First-principles data

At the PW91 level, Ga$_{3}$AsPN (P2$_{1}$, #4) (remark: doubtful: it includes the strain energy of another functional's geometry) shows a formation energy referenced to the Cmc21 phases of Ga$_{3}$P$_{2}$N and Ga$_{3}$As$_{2}$N of 2.790 meV atom⁻¹.